Calculated properties

Ca2MgHg3O6 (P6_3/mcm); DFT-r2SCAN; E_f -1.83 eV atom⁻¹
Mg2MnN2(010) surface (C2/m); r2SCAN+rVV10; IP 3.99 eV
GaSiCN (P3m1); DFT-r2SCAN; decomposition energy (negative if stable) 96 meV/atom
orpiment (As2S3) (P2_1/c); G0W0 with spin-orbit coupling; computed band gap Eg 2.99 eV [observed: band gap 2.5 eV (monoclinic)]